Computed values

formula; system; theory; remark; result
(110)-oriented InP with a clean surface; "etch step *PH2 + *PH → *P + PH3(g) (PH3 forming from PH2 and a neighbouring PH; once the site has reacted with 3 HBr), surface area of 1.47 nm² per cell"; HSE06-D3(BJ)//r2SCAN+rVV10; "not checked against measurements; a better way to the gas may need less; a higher saddle may lie on the way; other bonds change too; the initial surface may have a lower form; the reference surface relaxed to a lower form; the saddle covers only a later part of the step"; overall barrier (largest rise from any state to a later one, desorption included) 1.94 eV
tetragonal (P42/nmc) ZrO2 with Ca on 3.12% of the cation sites and W on 3.12% of the cation sites; stress-free, one quasi-random Zr30CaWO64 cell; HSE06 on r2SCAN+rVV10 geometries; the same calculation in r2SCAN+rVV10 missed its lab check; energy relative to the polar Pca21 phase 15.6 meV per formula unit